First-principles data

compound, symmetry, case, functional, remark, result
Pb2SnZnSe4, Pm, on the lattice of Pb2SnZnS4, r2SCAN, -, average high-frequency dielectric constant 9.755; directionally averaged long-wavelength refractive index 3.123
orthorhombic YLaAg, Cmcm, -, HSE03+SOC, -, calculated bandgap energy 0.00 eV
tetragonal GaRu₂W, P4/mmm, -, vdW-DF3-opt1, -, N(E) within ~0.2 eV of E_F 0.612 states/eV per atom; average band velocity magnitude at E_F 4.856 10⁵ m/s
rhombohedral Sn₂VS₃Se₃, R3, +2.4% biaxial strain parallel to (0001), rVV10, -, N(E) within ~0.2 eV of E_F 0.327 states/eV per atom; elastic strain energy 9.085 meV/atom; average in-plane stress (tensile positive) 2.462 GPa
trigonal Zn₂CdTe₃, P3m1, -, r2SCAN, -, theoretical density 5.636 g/cm³; avg. NN distance r_NN 2.680 Å; unit cell dimension a 4.407 Å; c 21.93 Å; average distance from the Te site to its 4 nearest neighbors 2.715 Å
monoclinic ordered ZnS₀.₆Te₀.₄, C2, -, r2SCAN, -, softest optical mode frequency at q = 0 (negative if unstable) 76.14 cm⁻¹
trigonal Sn₂ZrS₄Se₂, P3m1, [112̄0] axis strained uniaxially by -1.5%, optB88-vdW, -, calculated bandgap energy 0.49 eV
monoclinic copper metaborate, C2/c, -, r2SCAN, not the ground state, softest optical mode frequency at q = 0 (negative if unstable) 144.1 cm⁻¹